Simulation summary

CuCl2(001) slab, reaction Cu(SMe2)* + 2 Cl* → Cu vacancy + CuCl2(SMe2)(g) at a top Cu atom (originally bonded to 4 Cl), lateral cell area of 1.67 nm² | HSE06-D3(BJ)//r²SCAN+rVV10 (remark: not checked against measurements; a lower magnetic state may exist; a state may be metastable; its electronic state is in doubt) | E_des of the etch product 2.52 eV
β-phase ZrF4(100) with a single added ZrF4 unit, reaction Zr(NH2)* + 3 F* → ZrF3(NH2)(g) at the added Zr atom (originally bonded to 6 F), lateral cell area of 1.54 nm² | HSE06-D3(BJ)//r²SCAN+rVV10 (remark: not checked against measurements) | E_des of the etch product 2.17 eV
LaCl3(10-10) slab, reaction La(Me2amd)3* → La vacancy + La(Me2amd)3(g) (Me2amd = N,N'-dimethylacetamidinate) at a top La atom (originally bonded to 8 Cl), lateral cell area of 1.96 nm² | ωB97M-V//r²SCAN+rVV10 (remark: not checked against measurements; a state may be metastable) | E_des of the etch product 4.64 eV
anatase TiO2(101) fluorinated to 10.3 F per nm², reaction Ti(HCOO)3* + F* → Ti vacancy + TiF(HCOO)3(g) at a top Ti atom (originally bonded to 4 O and 2 F), lateral cell area of 1.16 nm² | rev-vdW-DF2//r²SCAN+rVV10 (remark: not checked against measurements) | E_des of the etch product 2.86 eV